- CaLa₂GeO₆ (R3̄, No. 148): DFT (r2SCAN) frequency ω of the strongest infrared-active mode 370 cm⁻¹, absolute infrared intensity of the most intense band 3570 km/mol, sum of infrared (IR) band intensities 8651 km/mol, wavenumber of the highest-lying longitudinal polar phonon 663 cm⁻¹
- EuB₂O₄ (Pbcn, No. 60): r2SCAN and HSE06 frequency ω of the strongest infrared-active mode 1394 cm⁻¹, absolute infrared intensity of the most intense band 2969 km/mol, sum of infrared (IR) band intensities 6268 km/mol, wavenumber of the highest-lying longitudinal polar phonon 1591 cm⁻¹
- double perovskite La₂MgIrO₆: PBEsol+U frequency ω of the strongest infrared-active mode 387 cm⁻¹, absolute infrared intensity of the most intense band 942 km/mol, sum of infrared (IR) band intensities 8313 km/mol
- Pb₄Zr₃TiO₁₂ (Pm, No. 6): DFT (r2SCAN) frequency ω of the strongest infrared-active mode 498 cm⁻¹, absolute infrared intensity of the most intense band 2849 km/mol, sum of infrared (IR) band intensities 28683 km/mol, wavenumber of the highest-lying longitudinal polar phonon 774 cm⁻¹
- HfSnO3 (R-3): r2SCAN+rVV10 and r2SCAN frequency ω of the strongest infrared-active mode 415 cm⁻¹, absolute infrared intensity of the most intense band 2053 km/mol, sum of infrared (IR) band intensities 5420 km/mol, wavenumber of the highest-lying longitudinal polar phonon 668 cm⁻¹
- Bi₂W₃O₁₀(TeO₃)₂ (C2/c, No. 15): DFT (r2SCAN) frequency ω of the strongest infrared-active mode 691 cm⁻¹, absolute infrared intensity of the most intense band 2459 km/mol, sum of infrared (IR) band intensities 33268 km/mol, wavenumber of the highest-lying longitudinal polar phonon 968 cm⁻¹
- FeAu₃O₆ (C2/m, No. 12): r2SCAN+U and HSE06 frequency ω of the strongest infrared-active mode 666 cm⁻¹, absolute infrared intensity of the most intense band 2145 km/mol, sum of infrared (IR) band intensities 5688 km/mol, wavenumber of the highest-lying longitudinal polar phonon 746 cm⁻¹
- K₂VO₂(PO₄) (P2₁/c, No. 14): DFT (r2SCAN) frequency ω of the strongest infrared-active mode 992 cm⁻¹, absolute infrared intensity of the most intense band 1166 km/mol, sum of infrared (IR) band intensities 4812 km/mol, wavenumber of the highest-lying longitudinal polar phonon 1211 cm⁻¹
- Be2Ge2As3P (C2): DFT (r2SCAN) frequency ω of the strongest infrared-active mode 569 cm⁻¹, absolute infrared intensity of the most intense band 342 km/mol, sum of infrared (IR) band intensities 1420 km/mol, wavenumber of the highest-lying longitudinal polar phonon 579 cm⁻¹
- LiBaSb (P6₃/mmc, No. 194): r2SCAN+rVV10 and r2SCAN frequency ω of the strongest infrared-active mode 332 cm⁻¹, absolute infrared intensity of the most intense band 310 km/mol, sum of infrared (IR) band intensities 756 km/mol, wavenumber of the highest-lying longitudinal polar phonon 348 cm⁻¹
- La₃Y₁₃O₂₄ (C2, No. 5): DFT (r2SCAN) frequency ω of the strongest infrared-active mode 344 cm⁻¹, absolute infrared intensity of the most intense band 3659 km/mol, sum of infrared (IR) band intensities 34334 km/mol, wavenumber of the highest-lying longitudinal polar phonon 608 cm⁻¹
- SnSbF₅ (Cc, No. 9): DFT (r2SCAN) frequency ω of the strongest infrared-active mode 83 cm⁻¹, absolute infrared intensity of the most intense band 378 km/mol, sum of infrared (IR) band intensities 3157 km/mol, wavenumber of the highest-lying longitudinal polar phonon 615 cm⁻¹
- Sr₂ScAsO₆ (Fm3̄m, No. 225): DFT (r2SCAN) frequency ω of the strongest infrared-active mode 296 cm⁻¹, absolute infrared intensity of the most intense band 4905 km/mol, sum of infrared (IR) band intensities 10056 km/mol, wavenumber of the highest-lying longitudinal polar phonon 771 cm⁻¹
- Zn₂Al₂S₅ (P2₁, No. 4): DFT (r2SCAN) frequency ω of the strongest infrared-active mode 434 cm⁻¹, absolute infrared intensity of the most intense band 451 km/mol, sum of infrared (IR) band intensities 3454 km/mol, wavenumber of the highest-lying longitudinal polar phonon 511 cm⁻¹
- Pr₂O₂Te (I4/mmm, No. 139): DFT (r2SCAN) frequency ω of the strongest infrared-active mode 344 cm⁻¹, absolute infrared intensity of the most intense band 2749 km/mol, sum of infrared (IR) band intensities 4249 km/mol, wavenumber of the highest-lying longitudinal polar phonon 532 cm⁻¹
- La2Ni2O5 (C2/c): PBEsol+U frequency ω of the strongest infrared-active mode 582 cm⁻¹, absolute infrared intensity of the most intense band 671 km/mol, sum of infrared (IR) band intensities 6354 km/mol, wavenumber of the highest-lying longitudinal polar phonon 701 cm⁻¹